crystal & system & functional & remark & mean reaction energy between zero coverage and this coverage [eV] \\
\hline
(101̄0) surface of GaN, capped with one OH per top-layer Ga and one H per top-layer N, in which 6.1 OH per nm² have been replaced by Cl & reaction OH(surface) + 1/2 Cl2(g) → Cl(surface) + 1/2 O2(g) + 1/2 H2(g), cell area 0.99 nm² & rev-vdW-DF2//r2SCAN+rVV10 & not checked against measurements & 1.15 \\